DFT results

Within HSE06, Pb substituting for Al (5-fold site) in Ba2MgAl3Ge4 (C222) (1 in 9) is found to have an average DOS within approximately ±0.4 eV of the Fermi level of 0.253 states/eV per atom.

A neutral Al vacancy (next to 3 Cu and 3 Pt) in Pt2NiCuAl6 (P3m1) (30-atom cell) was studied in HLE17, where its average DOS within approximately ±0.4 eV of the Fermi level equals 0.248 states/eV per atom.

Re_Rh in B2 rhodium aluminide (1 in 16) was studied in r2SCAN+SOC, where its average DOS within approximately ±0.4 eV of the Fermi level equals 0.207 states/eV per atom.

Within optB88-vdW, W_Sc (15-fold site) in Sc5Si3 (P6_3/mcm) (1 in 30) is found to have an average DOS within approximately ±0.4 eV of the Fermi level of 0.684 states/eV per atom.

Within HSE06, Cr_W in MnWN2 (P6_3/mmc) (1 in 8) is found to have an average DOS within approximately ±0.4 eV of the Fermi level of 0.124 states/eV per atom, a spin polarization ratio near the Fermi energy of 16.91 % and a highest spin moment of any atom of 4.026 μB.

Neutral V_Al (next to 2 Al and 10 Ni) in Ni7Al3 (C2/m) (30-atom cell) was studied in r²SCAN, where its average DOS within approximately ±0.4 eV of the Fermi level equals 0.876 states/eV per atom.

Ni7Ge (P-6m2) was studied in PBEsol+SOC, where its average DOS within approximately ±0.4 eV of the Fermi level equals 1.431 states/eV per atom, its highest spin moment of any atom equals 0.532 μB and its largest orbital moment magnitude on any atom equals 0.057 μB.

Within PBEsol, Hf6Zr2N (Fm-3m) is found to have an average DOS within approximately ±0.4 eV of the Fermi level of 1.028 states/eV per atom.

Ni_Al (6-fold site) in Y3Ag2Al7 (C2/m) (1 in 21) was studied in HSE06, where its average DOS within approximately ±0.4 eV of the Fermi level equals 0.365 states/eV per atom.

S substituting for Se in Y8SiTe3Se3 (R-3m) (1 in 6) was studied in HISS, where its average DOS within approximately ±0.4 eV of the Fermi level equals 0.350 states/eV per atom.

Within HSEsol, neutral C_i in V5P3 (P6_3/mcm) (32-atom cell) is found to have an average DOS within approximately ±0.4 eV of the Fermi level of 0.581 states/eV per atom.

HfZr2AlC (Cmc2_1) was studied in HSE12s, where its average DOS within approximately ±0.4 eV of the Fermi level equals 0.490 states/eV per atom.

Within HISS, Ta substituting for Ti in TiAl7 (P2/m) (1 in 4) is found to have an average DOS within approximately ±0.4 eV of the Fermi level of 0.355 states/eV per atom.

Within TASK, a Zn substitutional on B (next to 3 N) in B₅N₄As (No. 44) (doped with 10% zinc) is found to have an average DOS within approximately ±0.4 eV of the Fermi level of 0.020 states/eV per atom.

Neutral In_Au in AuCuIn2Sn4 (P3m1) (32-atom cell) was studied in HSE06 (remark: doubtful: the cell, or its vacuum, may be too small for this result), where its average DOS within approximately ±0.4 eV of the Fermi level equals 0.371 states/eV per atom.

CsCu4S3 (P4/mmm) was studied in rev-vdW-DF2, where its average DOS within approximately ±0.4 eV of the Fermi level equals 0.504 states/eV per atom.

Ta_Nb in NbPt6In (P4/mmm) (1 in 4) was studied in r2SCAN+SOC, where its average DOS within approximately ±0.4 eV of the Fermi level equals 0.324 states/eV per atom.

Within BEEF-vdW, Y_Ca in CaPd2Ga3 (P6/mmm) (1 in 6) is found to have an average DOS within approximately ±0.4 eV of the Fermi level of 0.432 states/eV per atom.

Ga_Sn (site 1 of 2) in InSn3Te4 (P4/mmm) (1 in 12) was studied in r²SCAN, where its average DOS within approximately ±0.4 eV of the Fermi level equals 0.271 states/eV per atom.

Within HSE06, VW2 (I4/mmm) is found to have an average DOS within approximately ±0.4 eV of the Fermi level of 0.420 states/eV per atom.

Within LDA, a neutral Sc-on-Cu antisite in ScNi4Cu (F-43m) (24-atom cell) is found to have an average DOS within approximately ±0.4 eV of the Fermi level of 0.845 states/eV per atom.

Mn_Ru in RuAgO4 (C2/c) (1 in 4) was studied in r²SCAN, where its average DOS within approximately ±0.4 eV of the Fermi level equals 0.420 states/eV per atom.

Neutral N_i in HfTa5C5 (C2/m) (33-atom cell) was studied in r²SCAN, where its average DOS within approximately ±0.4 eV of the Fermi level equals 0.292 states/eV per atom.

Within HISS, Ba2Sr2Pd (P4/mmm) is found to have an average DOS within approximately ±0.4 eV of the Fermi level of 0.675 states/eV per atom.